Simulation summary

Q: What does optB86b-vdW give for a two-dimensional crystal of ordered Hf0.5Zr0.5S2?
A: The electron affinity χ is 5.37 eV.

Q: What does DFT (PBE) give for SbTaC2 [P3m1, No. 156]?
A: The density of electronic states g(E) within roughly 0.2 eV on either side of the Fermi level is 0.439 states/eV per atom.